3C-SiC (F4̄3m, #216), Cuᵢ, charge state +1, free-carrier scattering neglected, defect concentration 1 × 10²⁰ cm⁻³ by r2SCAN + T-matrix and Boltzmann transport (remark: this method missed its lab check on dopants that give free carriers; the defect's scattering is probably a little low; may not be converged in the phonon mesh) -> κ_L (300 K, massless defect, IFC perturbation only) 324 W/m·K